First-principles data

When Ga$_2$Al$_6$N$_6$AsP (space group Cm) is calculated with PBEsol, the ΔH$_f$ is -0.83 eV atom⁻¹.

When Sb substituting for S (next to 3 Nb) in NbPtS4 (space group P-3m1) (1 in 16) is calculated with LDA, the average DOS within approximately ±0.4 eV of the Fermi level is 0.346 states/eV per atom.

We ran HSEsol on a sheet of As5P (space group Aem2) (1 layer) and found that its theoretical band gap is 1.05 eV.

When Y$_4$SeS$_7$ (space group P1) is calculated with PBEsol, the bulk elastic modulus is 75 GPa.

We ran LDA on a neutral missing Ag atom in PdAgTl$_2$Cl$_6$ (space group Fm$\bar{3}$m) (supercell of 40 atoms) (remark: doubtful) and found that its average DOS within approximately ±0.4 eV of the Fermi level is 0.207 states/eV per atom.

We ran MACE-MPA-0 (machine-learned potential) on a (010)-oriented surface of VAu (space group P2$_1$/m) (5.5 Å thick) (remark: doubtful) and found that its surface energy per unit area is 1.09 J m-2.

We ran vdW-DF-cx on a 2D slab of MoReS$_3$Te (space group Pmn2$_1$) (layer number N = 1) (remark: doubtful) and found that its work function φ is 4.59 eV.

We ran PBEsol on a neutral missing Sb atom (site 2 of 2) in BaSb (space group P$\bar{6}$2m) (in the barium-rich limit, using a cell of 36 atoms) (remark: doubtful) and found that its formation energy E$_f$ is -0.63 eV.

We ran MN15 on Hg incorporated on the In sublattice in Sc$_2$InN$_3$ (space group P2/m) (1 of 4 replaced) and found that its theoretical largest gap near E$_F$ is 0.789 eV, its theoretical HOMO-LUMO gap is 0.000 eV, its net spin magnetic moment per cell is 1 Bohr magnetons and its maximum spin magnetic moment on a single atom is 0.242 Bohr magnetons.

We ran mBEEF on Mg$_6$Ir (space group Cmcm) and found that its average DOS within approximately ±0.4 eV of the Fermi level is 0.441 states/eV per atom.

We ran r2SCAN on a neutral Co antisite on the Pt site (next to 4 Fe, 4 Ni and 4 Pt) in Fe$_2$CoPt$_3$Ni$_2$ (space group Pmmm) (supercell of 32 atoms) and found that its mean outward relaxation of the nearest neighbours around the defect is -0.041 Å and its max. displacement of host atoms is 0.051 Å.

When a neutral Sn antisite on the Ca site (site 1 of 3) in Ca$_5$Au$_2$Sn (space group Fmmm) (supercell size: 32 atoms, reference: pure elements) is calculated with AM05 (remark: doubtful: it includes the strain energy of another functional's geometry), the formation energy E$_f$ is -0.09 eV.

We ran r2SCAN on F incorporated on the B sublattice in Cr$_2$B (space group I4/mcm) (1 of 8 replaced) (remark: doubtful) and found that its ΔE$_{sub}$ is 3.52 eV.

When Ni substituting for Pd (next to 1 Te) in Pd13Te3 (space group Fd-3m) (1 in 26) is calculated with r2SCAN, the average DOS within approximately ±0.4 eV of the Fermi level is 0.601 states/eV per atom.

When MoWOsTe$_4$ (space group P$\bar{1}$) is calculated with PET-OMAD-S (machine-learned potential), the volume per atom is 24.8 A^3/atom.

When Zr substituting for Hf (site 2 of 2) in Hf4SnAsN2 (space group P-6m2) (1 in 16) is calculated with LDA (remark: doubtful), the average DOS within approximately ±0.4 eV of the Fermi level is 0.381 states/eV per atom.

When the (10-10) surface of YRh2Sn (space group P63/mmc) (3.8 Å film) is calculated with HSE06 (remark: doubtful: it includes the strain energy of another functional's geometry), the surface energy per unit area is 1.71 J m-2.

We ran HSE06 on Cd4ZnS4Se (space group R3m) and found that its a-axis lattice constant is 4.134 Å, its c lattice constant is 50.70 Å, its crystal density is 4.794 g/cm3, its average nearest-neighbor distance is 2.499 Å and its closest atom–atom distance is 2.344 Å.

We ran PBEsol+SOC on Mg2Pt2ZnIn (space group P-4m2) (remark: doubtful) and found that its average DOS within approximately ±0.4 eV of the Fermi level is 0.397 states/eV per atom.

We ran LDA on Sr$_2$SnO$_4$ (space group P4$_2$/ncm) (remark: doubtful: it includes the strain energy of another functional's geometry) and found that its ΔH$_f$ is -2.81 eV atom⁻¹.

When a (0001)-oriented surface of Cu$_3$In$_2$ (space group P$\bar{3}$m1) (10.8 Å thick) is calculated with PBEsol, the work function φ is 4.12 eV.

When a 2D slab of W$_2$S$_3$Te (space group C2/m) (layer number N = 1) is calculated with r²SCAN+D3(BJ) (remark: doubtful), the CBM depth below vacuum is 4.28 eV.

When the (110) surface of MnNiSn (space group F-43m) (8.2 Å film) is calculated with LDA (remark: doubtful: it includes the strain energy of another functional's geometry), the surface energy per unit area is 1.56 J m-2.

When a (001)-oriented surface of TiRh (space group Cmcm) (8.5 Å thick) is calculated with PBEsol, the work function φ is 4.46 eV.